DFT results

| Crystal | Symmetry | Method | Remark | Enthalpy of formation [eV atom⁻¹] |
|---|---|---|---|---|
| tetragonal MgLaRhSi2 (magnesium lanthanum rhodium silicide) | I-4m2 | DFT-LDA | - | -0.8 |
| cubic FrCdI3 (francium cadmium iodide) | Pm-3m | HSE06 hybrid DFT | - | -1.1 |
| tetragonal Ti-Ir-Ga compound TiIrGa5 | P4/mmm | PET-OMat-S (machine-learned potential) | - | -0.4 |
| trigonal Mg-Ir-Sn compound MgIr2Sn2 | P-3m1 | LDA+SOC | doubtful: it includes the strain energy of another functional's geometry | -0.3 |
| Y3Sc2InN6 | P2/m | PET-MAD-S 1.6 (machine-learned potential) | - | -1.7 |
| tetragonal MgCu2SnSe4 (magnesium copper tin selenide) | I-4 | r2SCAN meta-GGA | - | -0.6 |
| orthorhombic ordered Mg0.75Hg0.25S0.25Se0.75 | Amm2 | DFT-LDA | - | -1.1 |
| Ca2Au2PSb | P3m1 | vdW-DF-cx | doubtful: it includes the strain energy of another functional's geometry | -0.8 |
| tetragonal MgIn2GeN4 | I-42m | SevenNet-l3i5 (machine-learned potential) | - | -0.3 |
| cubic NaAgLiRhH6 | F-43m | r2SCAN+D3(BJ)-ATM | - | -0.3 |
| Mg3Zn4Se7 | R3 | DFT-LDA | doubtful: it includes the strain energy of another functional's geometry | -0.9 |
| tetragonal Ta-Au-Mg compound Ta2AuMg | P4/mmm | HSE06 hybrid DFT | - | 0.2 |